DFT results

bare W(110), tetrakis(dimethylamido)hafnium adsorbed on a full inhibitor layer of C6H6 (bound by C6H6 → C6H5* + ½ H2; 2.7 per nm²), 1.48 nm² cell by r2SCAN+rVV10 → nearest-neighbor distance from the molecule's Hf to inhibitor C 3.66 Å, precursor Hf height above the top non-hydrogen atom of the undisturbed layer 3.4 Å, net molecular charge in the adsorbed state (Bader partitioning) 0.01 e
pristine C54-TiSi$_2$(001), HfCl4 adsorbed on a full inhibitor layer of aniline (bound by aniline → C6H6N* + H*; 4.5 per nm²), 1.57 nm² cell by r2SCAN+rVV10 (remark: the slab has a lower form) → nearest-neighbor distance from the molecule's Hf to inhibitor C 2.86 Å, precursor Hf height above the top non-hydrogen atom of the undisturbed layer 2.4 Å, net molecular charge in the adsorbed state (Bader partitioning) -0.07 e